DFT results

Q: What does HSE06 give for a Ca-on-Hf substitution (CaHf) in monoclinic hafnium(IV) oxide in P2<sub>1</sub>/c, no. 14 (net spin 1 μB at charge -1 and 0 μB at charge -2) (remark: one charge is never the lowest (negative U); such energies were too low in their lab check)?
A: The vertical emission energy if radiative (electron capture at charge -1) is 3.49 eV.

Q: What does HSE06 give for a Pd-on-Si substitution (PdSi) in beta-trisilicon tetranitride (net spin 2 μB at charge 0 and 3 μB at charge -1) (remark: the spin is unsure; a lower electronic state was found; such energies were too low in their lab check)?
A: The vertical emission energy if radiative (electron capture at charge 0) is 3.53 eV, the vertical photoionization energy (electron release from charge -1) is 4.97 eV, the vertical emission energy if radiative (hole capture at charge -1) is 0.80 eV and the vertical photoionization energy (hole release from charge 0) is 2.24 eV.

Task: estimate the HISS result for Te at a substitutional site (TeSi) in c-elemental silicon (net spin 0 μB at charge +2 and 1 μB at charge +1) (remark: such values missed their lab check).
Answer: vertical emission energy if radiative (electron capture at charge +2) 0.38 eV, vertical photoionization energy (electron release from charge +1) 0.44 eV, vertical emission energy if radiative (hole capture at charge +1) 0.98 eV and vertical photoionization energy (hole release from charge +2) 1.04 eV

Q: What does HSE06 give for C on Si's site next to interstitial H in 4H-SiC in P63mc (on the quasi-cubic site of Si, net spin 1 μB at charge 0 and 0 μB at charge -1) (remark: such energies were too low in their lab check)?
A: The vertical emission energy if radiative (electron capture at charge 0) is 0.09 eV, the vertical photoionization energy (electron release from charge -1) is 1.36 eV, the vertical emission energy if radiative (hole capture at charge -1) is 1.78 eV and the vertical photoionization energy (hole release from charge 0) is 3.05 eV.

Task: estimate the HISS result for the As–vacancy complex (AsN–VGa) in wurtzite gallium mononitride in P6<sub>3</sub>mc, no. 186 (net spin 1 μB at charge -2 and 0 μB at charge -3) (remark: such values missed their lab check).
Answer: vertical emission energy if radiative (electron capture at charge -2) 0.19 eV, vertical photoionization energy (electron release from charge -3) 1.32 eV, vertical emission energy if radiative (hole capture at charge -3) 2.74 eV and vertical photoionization energy (hole release from charge -2) 3.87 eV